First-principles data

Formula & Space group & Case & Functional & Result \\
\hline
Cd5S3SeTe & R3m & (11-20) surface, 8.5 Å film & GGA-PBEsol & mean nearest-neighbor separation 2.532 Å; vertical distance between the film's topmost and bottommost nuclei 7.659 Å; shortest interatomic distance d_min 2.459 Å \\
Cu₃Al & #11 & neutral copper vacancy (V_Cu) (next to 1 Al and 11 Cu), supercell size: 32 atoms, chemical potential limit: Cu-rich & GGA-PBEsol & defect formation enthalpy ΔHf 1.25 eV \\
NbVN₂ & #174 & neutral niobium vacancy (Vac_Nb) (site 1 of 3), supercell of 36 atoms & GGA-PBEsol & average outward displacement of the defect's nearest neighbors 0.103 Å; largest displacement magnitude among host-lattice atoms 0.171 Å \\
tin diselenide (SnSe₂) & #227 & - & GGA-PBE & GH 19.00 GPa; E_Hill 47.19 GPa; second-order elastic constant C11 48.08 GPa; second-order elastic constant C12 21.70 GPa; second-order elastic constant C44 24.26 GPa; Poisson's ratio (Voigt–Reuss–Hill average) 0.242 \\